| compound | symmetry | functional | remark | magnetization M [μ_B/atom] |
|---|---|---|---|---|
| NaPt3O6 | Cmmm | r2SCAN | the magnetic order is undecided | 0.06 |
| Ba(BF4)F | Pmn21 | r2SCAN | - | 0.00 |
| cubic perovskite TlMgF3 | - | r2SCAN | - | 0.00 |
| HfNiAl | P-62m | r2SCAN | - | 0.00 |
| K2Cu(CO3)2 | Fdd2 | r2SCAN | - | 0.09 |
| LiPd2Bi | Fm-3m | r²SCAN+rVV10 | - | 0.00 |
| PbTaSe2 | P-6m2 | r2SCAN | - | 0.00 |
| CuSi2P3 | Cc | r2SCAN | - | 0.00 |
| BaGaSi5O2N7 | P1 | r2SCAN | - | 0.00 |
| GdInO3 | P63cm | HSE06 | the magnetic order is undecided | 0.47 |
| Ca3Pd | Pnma | r2SCAN | - | 0.00 |
| chalcopyrite MgSiP2 | I-42d | LAK | - | 0.00 |